Simulation summary

Calculations on cubic TiIrCoAl [F-43m] with DFT-PBEsol yield a density of electronic states g(E) within roughly 0.2 eV on either side of the Fermi level of 0.384 states/eV per atom, a Fermi-surface average of v_F of 3.360 10⁵ m/s, a spin polarisation of the electronic states near the Fermi level of 72.66 % and a maximum local spin moment of 0.933 μB.
With r2SCAN+D3(BJ), we obtain for rhombohedral Sc2HfN2 [R-3m] an atomic volume of 14.0 Å³ per atom.